DFT results

When CaZnAl3 (I4mm) is calculated with r2SCAN meta-GGA, the unscreened plasma energy of free electrons is 4.77 eV, the least unscreened plasma energy over polarisations is 2.51 eV, the lowest plasmon is 13.35 eV, the sunlight absorbed by an opaque piece is 40 %, the daylight through a 10 nm film is 14 % and the width of hyperbolic range is 0.14 eV.

We ran r2SCAN meta-GGA on tetragonal Sr2IrN2 (I4/mmm) and found that its unscreened plasma energy of free electrons is 1.60 eV, its sunlight absorbed by an opaque piece is 70 %, its daylight through a 10 nm film is 61 %, its width of hyperbolic range is 0.46 eV and its mean interband ε2 from 800 to 2500 nm is 5.6.

When monoclinic YPd2Zn2 (P2_1/m) is calculated with r2SCAN meta-GGA, the unscreened plasma energy of free electrons is 4.68 eV, the least unscreened plasma energy over polarisations is 3.86 eV, the lowest plasmon is 10.75 eV, the plasmonic quality −ε1/ε2 at 633 nm is 0.71, the sunlight absorbed by an opaque piece is 36 % and the daylight through a 10 nm film is 43 %.

We ran r2SCAN meta-GGA on tetragonal Sc3MgIn4 (I4/mmm) and found that its unscreened plasma energy of free electrons is 4.06 eV, its least unscreened plasma energy over polarisations is 3.60 eV, its lowest plasmon is 12.57 eV, its sunlight absorbed by an opaque piece is 44 %, its daylight through a 10 nm film is 23 % and its width of hyperbolic range is 0.00 eV.

When tetragonal TaRh5Al4 (P4/mmm) is calculated with r2SCAN meta-GGA, the unscreened plasma energy of free electrons is 4.64 eV, the least unscreened plasma energy over polarisations is 4.47 eV, the lowest plasmon is 20.94 eV, the plasmonic quality −ε1/ε2 at 633 nm is 0.14, the sunlight absorbed by an opaque piece is 44 % and the daylight through a 10 nm film is 28 %.

When trigonal Y3As2P (P-3m1) is calculated with r2SCAN meta-GGA, the unscreened plasma energy of free electrons is 1.77 eV, the lowest plasmon is 10.88 eV, the sunlight absorbed by an opaque piece is 63 %, the daylight through a 10 nm film is 41 %, the width of hyperbolic range is 0.00 eV and the mean interband ε2 from 800 to 2500 nm is 6.0.

When cubic Ba2NiPtO6 (Fm-3m) is calculated with r2SCAN+U, the unscreened plasma energy of free electrons is 1.43 eV, the lowest plasmon is 0.61 eV, the width of clear window above plasmon is 0.04 eV, the sunlight absorbed by an opaque piece is 75 %, the daylight through a 10 nm film is 87 % and the mean interband ε2 from 800 to 2500 nm is 6.0.

We ran r2SCAN meta-GGA on tetragonal Ca2IrZn3Ga4 (P-4m2) and found that its unscreened plasma energy of free electrons is 5.31 eV, its least unscreened plasma energy over polarisations is 3.28 eV, its lowest plasmon is 13.72 eV, its plasmonic quality −ε1/ε2 at 633 nm is 0.89, its sunlight absorbed by an opaque piece is 33 % and its daylight through a 10 nm film is 31 %.